Q: What does mTASK give for AsFBr2 in Cm?
A: The electron band mass is 1.50 m₀.

Q: What does PBEsol give for PtNi4 in I4/mmm (remark: without LO-TO splitting)?
A: The highest phonon wavenumber at q = 0 (without LO–TO splitting) is 280 cm-1.